Calculated properties

RPBE//rev-vdW-DF2 predicts that the elementary step CHC* → C2* + H* on CN-covered Ru(0001) with 3.9 preadsorbed CN per nm² (lateral cell area: 1.02 nm²) has an activation barrier from the adsorbed reactant of 1.45 eV, a reverse activation barrier from the separately adsorbed products of 0.60 eV and an energy of the transition state less that on the clean surface, both relative to the gas of 0.71 eV.
ωB97X-D3(BJ) predicts that gaseous SnF4(CO)⁺ (doublet, in loosely held pieces, cation of: carbonyltetrafluorotin) (remark: DFT may falsely share the charge between the ion's pieces) has a shortest Sn-F distance of 1.853 Å and a Sn-C distance of 3.395 Å.
r²SCAN-D4//ωB97X-D3(BJ) gives the gas-phase dissociative electron attachment e⁻ + W(O)Me → WMe + O⁻ (remark: not checked against measurements) a thermochemical threshold energy at 0 K of 5.89 eV.
DFT (r2SCAN) predicts that an extra Li atom in amorphous SiOCN with 11% H (charge +1, mean over cells) (remark: the glass is a bond-switching model) has a Bader charge of Li (at the start of migration) of 0.93 e, a net spin moment (at the start of migration) of 0 μB, a distance from Li to its nearest atom (at the start of migration) of 2.01 Å and a strain energy of the glass (at the start of migration) of 0.46 eV.
LAK on r²SCAN geometries predicts that an In atom (bonded to 5 O; to 6 O without the defect; 2.06 Å from the defect) at an O vacancy (charge +2; the missing O was bonded to 1 In, 2 Ga and 1 Zn; nearest metals Zn at 2.0 Å, In at 2.1 Å, Ga at 2.2 Å, Ga at 2.3 Å and In at 3.7 Å) in amorphous 3:1:2 indium-gallium-zinc oxide (remark: such values missed their lab check, which had only other elements; a learned potential made the glass; includes a lasting rearrangement of the glass) has a quadrupole coupling C_Q of ¹¹⁵In of -327 MHz.
RPBE predicts that the Ni vacancy next to a Pd atom occupying a Ni lattice site (V_{Ni}–Pd_{Ni}) in orthorhombic NiSi in Pnma (lowest-energy state along the hop path) (remark: a rival form or path lies close; not checked against measurements) has a lowest principal value of the elastic dipole (positive if it expands the crystal) of -0.7 eV, a middle principal value of the elastic dipole (positive if it expands the crystal) of 0.9 eV and a highest principal value of the elastic dipole (positive if it expands the crystal) of 1.7 eV.
DD-PBE0 on HSE06 geometries gives interstitial W (W_{i}) in hexagonal GaN (charge +3, spin 1/2, about Cs symmetry, nucleus: Ga with 4 N at 1.86 to 2.12 Å and 1 Ga at 2.48 Å, 3.29 Å from the atom with the most spin, mean of 2 alike) (remark: the isotropic part lacks core polarization) an isotropic ⁶⁹Ga hyperfine coupling a of 81.5 MHz and an axial ⁶⁹Ga hyperfine coupling b (A∥ = a + 2b) of 3.61 MHz.
DFT (PBEsol) predicts that As substituting for Si at the coincidence interface of C54 TiSi2(001) with Ti-terminated TiN(111) (one solute atom per 1.38 nm², matched at 7:19 surface cells, rotated by 4.2°, TiN strained by -3.1% and -3.6%, with a the shortest axis and c the longest) (remark: the same calculation in r2SCAN missed its lab check; an idealized interface, with no sites tried inside the TiN; the host has moments that may be an artifact; the interface was relaxed in a higher electronic state; the conductor would break within itself first) has a Rice-Wang change in the work of separation per solute atom (negative if embrittling) (solute on the TiN fracture surface) of -0.76 eV.
LAK on r²SCAN geometries gives an O atom (bonded to 2 In and 1 Ga; 2.94 Å from the defect) at interstitial H (charge -1; as a hydroxyl; nearest metals Ga at 2.4 Å, In at 2.5 Å, In at 2.6 Å, Zn at 2.7 Å and In at 3.0 Å) in amorphous In-Ga-Zn oxide (In:Ga:Zn = 2:1:1) (remark: such values missed their lab check; a learned potential made the glass; it may ionize in a larger cell; metals trap two of the electrons, and in HSE06 such forms are almost never as stable as charge +1) a quadrupole coupling C_Q of ¹⁷O of 4.38 MHz.
ωB97M-V//ωB97X-D3(BJ) predicts that the gas-phase dissociation Fe(chd)(CO)2⁻ → Fe(CO)2⁻ + chd (chd: 1,3-cyclohexadiene) (remark: not checked against measurements; the double hybrid and the other functionals disagree; a ground state's spin is unsure; spin-contaminated) has a dissociation energy at 0 K of 2.38 eV.
detailed balance with unit sticking on optB88-vdW//rev-vdW-DF2 predicts that surface-bound CH3CH(CH3)CH3 on silicon-terminated tetragonal WSi2(112) (remark: the same calculation in rev-vdW-DF2 missed its lab check on binding energies) has a log10 of the desorption rate constant in s⁻¹ (200 °C) of 10.5, a log10 of the desorption rate constant in s⁻¹ (300 °C) of 11.2 and a log10 of the desorption rate constant in s⁻¹ (400 °C) of 11.7.
transition-state theory with Eckart tunneling on PW6B95-D3(BJ)//ωB97X-D3(BJ) predicts that the gas-phase ligand exchange Ir(acac)(cod) + Si2H6 → IrH(cod) + CH3C(O)CHC(CH3)OSiH2SiH3 (acac: acetylacetonate, cod: 1,5-cyclooctadiene) (remark: not checked against measurements) has a log10 of the rate constant in cm³ molecule⁻¹ s⁻¹ (100 °C, high-pressure limit) of -29.2, a log10 of the rate constant in cm³ molecule⁻¹ s⁻¹ (200 °C, high-pressure limit) of -24.6, a log10 of the rate constant in cm³ molecule⁻¹ s⁻¹ (300 °C, high-pressure limit) of -22.4 and a log10 of the rate constant in cm³ molecule⁻¹ s⁻¹ (400 °C, high-pressure limit) of -21.3.